Calculated properties

We ran RPBE-D3//r2SCAN+rVV10 on SiMe2(NMe2)2 adsorbed on amorphous Al2O3 with 7.2 F per nm² (molecular adsorption, coverage 0.90 nm⁻²) (remark: not checked against measurements; one small patch, and a learned potential made the glass; the surface is metastable, as it has a lower form) and found that its binding energy to the surface (negative if bound) is -1.77 eV.